Computed values

We ran r²SCAN on a Ga atom (bonded to 4 O; 3.03 Å from the defect) at an O vacancy holding one H (charge +1; as H on metal; the missing O was bonded to 3 Ga; nearest metals Ga at 1.8 Å, Ga at 1.8 Å, Ga at 2.0 Å, Zn at 2.9 Å and Ga at 3.0 Å) in amorphous ternary oxide containing gallium and zinc in a mole ratio of 5 to 1 (remark: such values missed their lab check; a learned potential made the glass) and found that its ⁷¹Ga C_Q is 18.6 MHz and its η (EFG) is 0.26. When a Ga atom (bonded to 4 O; 2.64 Å from the defect) at an O vacancy (charge +2; the missing O was bonded to 2 Ga and 1 Zn; nearest metals Ga at 2.3 Å, Zn at 2.4 Å, Ga at 2.6 Å, Ga at 3.5 Å and Ga at 3.6 Å) in amorphous mixed oxide of indium, gallium and zinc in the atomic proportions 1:4:1 is calculated with r²SCAN (remark: such values missed their lab check; a learned potential made the glass), the ⁷¹Ga C_Q is 23.6 MHz and the η (EFG) is 0.77. When a Ga atom (bonded to 4 O; 3.71 Å from the defect) at interstitial H (charge -1; as a hydroxyl; nearest metals Ga at 2.4 Å, Ga at 2.6 Å, Ga at 2.9 Å, Zn at 3.0 Å and Ga at 3.1 Å) in amorphous ternary oxide containing gallium and zinc in a mole ratio of 2 to 1 is calculated with LAK on r2SCAN geometries (remark: such values missed their lab check; a learned potential made the glass; metals trap two of the electrons), the ⁷¹Ga C_Q is 20.4 MHz. We ran r2SCAN with semicore states on a Ga atom (bonded to 5 O at 1.81 to 2.11 Å) in amorphous In-Ga oxide (In:Ga = 1:1) (defect-free, quenched sample 7) (remark: such values missed their lab check; a learned potential made the glass) and found that its ⁷¹Ga C_Q is -34.1 MHz. When a Ga atom (neighbours O at 1.85, 1.86 and 1.87 Å; H at 1.55 Å; nearest metal Ga at 3.04 Å; 1.55 Å from the defect) at an O vacancy holding one H (charge +1; as H on metal; the missing O was bonded to 3 Ga; nearest metals Ga at 1.9 Å, Ga at 2.1 Å, Ga at 2.4 Å, Ga at 3.4 Å and Ga at 3.6 Å) in amorphous ternary oxide containing indium and gallium in a mole ratio of 1 to 5 is calculated with HSE06 on r2SCAN geometries (remark: such values missed their lab check; a learned potential made the glass; includes a lasting rearrangement of the glass), the ⁷¹Ga C_Q is -25.3 MHz and the η (EFG) is 0.78. When a Ga atom (neighbours O at 1.83, 1.86 and 1.91 Å; H at 1.53 Å; nearest metal In at 3.01 Å; 1.53 Å from the defect) at an O vacancy holding two H (charge 0; as two H on metals; the missing O was bonded to 2 In and 2 Ga; nearest metals In at 1.9 Å, Ga at 2.1 Å, In at 2.1 Å, Ga at 2.9 Å and Ga at 3.4 Å) in amorphous In-Ga oxide (In:Ga = 2:1) is calculated with LAK on r2SCAN geometries (remark: such values missed their lab check; a learned potential made the glass; includes a lasting rearrangement of the glass), the ⁷¹Ga C_Q is 23.5 MHz and the η (EFG) is 0.60. We ran LAK on r2SCAN geometries on a Ga atom (bonded to 4 O at 1.83 to 1.90 Å) in amorphous In-Ga-Zn oxide (In:Ga:Zn = 2:3:1) (defect-free, quenched sample 5) (remark: such values missed their lab check; a learned potential made the glass) and found that its ⁷¹Ga C_Q is 11.0 MHz. We ran r²SCAN on a Ga atom (bonded to 5 O; 3.48 Å from the defect) at an O vacancy (charge +2; the missing O was bonded to 3 Ga; nearest metals Ga at 1.9 Å, Ga at 2.1 Å, Ga at 2.4 Å, Ga at 3.5 Å and Ga at 3.5 Å) in Ga2O3 (amorphous) (remark: such values missed their lab check; a learned potential made the glass) and found that its ⁷¹Ga C_Q is 15.8 MHz and its η (EFG) is 0.33. We ran r²SCAN on a Ga atom (bonded to 5 O; 3.90 Å from the defect) at an O vacancy with two H 3.5 and 4.1 Å away (charge 0; as two H on metals; the missing O was bonded to 1 In and 2 Ga; the metals nearest to the vacant site are Ga at 2.0 Å, In at 2.0 Å, Ga at 2.3 Å, In at 3.0 Å and In at 3.5 Å) in amorphous ternary oxide containing indium and gallium in a mole ratio of 1 to 2 (remark: such values missed their lab check; a learned potential made the glass) and found that its ⁷¹Ga C_Q is -17.4 MHz and its η (EFG) is 0.54. When a Ga atom (with a share of the trapped electrons; neighbours O at 1.84, 1.85 and 1.86 Å; nearest metal Ga at 2.43 Å; 1.61 Å from the defect) at an O vacancy (charge 0; the missing O was bonded to 2 Ga and 1 Zn; nearest metals Ga at 1.5 Å, Ga at 1.6 Å, Zn at 2.4 Å, Ga at 3.3 Å and Zn at 3.5 Å) in amorphous mixed oxide of indium, gallium and zinc in the atomic proportions 1:3:6 is calculated with HSE06 on r2SCAN geometries (remark: such values missed their lab check; a learned potential made the glass), the ⁷¹Ga C_Q is -16.2 MHz and the η (EFG) is 0.38. When a Ga atom (with a share of the trapped electrons; neighbours O at 1.86, 1.93 and 2.00 Å; nearest metal Zn at 2.60 Å; 1.72 Å from the defect) at an O vacancy (charge 0; the missing O was bonded to 1 Ga and 3 Zn; nearest metals Zn at 1.5 Å, Ga at 1.7 Å, Zn at 2.2 Å, Zn at 2.2 Å and Zn at 3.3 Å) in amorphous ternary oxide containing gallium and zinc in a mole ratio of 1 to 2 is calculated with LAK on r2SCAN geometries (remark: such values missed their lab check; a learned potential made the glass), the ⁷¹Ga C_Q is 23.3 MHz and the η (EFG) is 0.41. When a Ga atom (neighbours O at 1.90, 1.98, 1.99, 2.03, 2.05 and 2.11 Å; nearest metal In at 3.04 Å; 2.22 Å from the defect) at interstitial H (charge +1; as a hydroxyl; nearest metals Ga at 2.2 Å, In at 2.6 Å, In at 3.0 Å, Ga at 3.1 Å and In at 3.2 Å) in amorphous ternary oxide containing indium and gallium in a mole ratio of 3 to 1 is calculated with HSE06 on r2SCAN geometries (remark: such values missed their lab check; a learned potential made the glass), the ⁷¹Ga C_Q is -16.3 MHz and the η (EFG) is 0.80.